DFT results

| compound | case | method | remark | calculated mean energy of the Bi p level in the gap (above the valence band edge) [eV] | calculated bottom of the Bi p level in the gap (above the valence band edge) [eV] | calculated top of the Bi p level in the gap (above the valence band edge) [eV] | occupation of the in-gap Bi p state [%] | share on Bi of the Bi p level in the gap [%] |
|---|---|---|---|---|---|---|---|---|
| 3C-SiC (F-43m) with Bi on 3.12% of the C sites (1.5×10²¹ cm⁻³) | periodic array of neutral dopants, at the undoped r2SCAN lattice, no spin-orbit coupling | TASK on r2SCAN geometries | not checked against measurements; the valence band edge is ill-defined | 0.30 | -0.15 | 0.62 | 100 | 29 |
| 3C-SiC (F-43m) with Bi on 1.56% of the C sites (7.6×10²⁰ cm⁻³) | periodic array of neutral dopants, at the undoped r2SCAN lattice, no spin-orbit coupling | LAK on r2SCAN geometries | not checked against measurements; the valence band edge is ill-defined | 0.33 | -0.15 | 0.61 | 100 | 28 |
| 3C polytype of SiC (F-43m) with bismuth substituting for 3.7% of the carbon at a dopant density of 1.8×10²¹ cm⁻³ | periodic neutral impurities, r2SCAN lattice of the undoped host, spin-orbit coupling neglected | DFT (r2SCAN) | not checked against measurements; the valence band edge is ill-defined | 0.57 | 0.10 | 1.00 | 100 | 30 |